First-principles data

## Zr2WVO8 in Cmmm
WC results
volume: 11.9 Å³/atom

## ordered Cd0.5Zn0.5S0.75Se0.25 in P3m1, ε_[0001] = +1%, uniaxial
MACE-MPA-0 (machine-learned potential) results
volume: 24.2 Å³/atom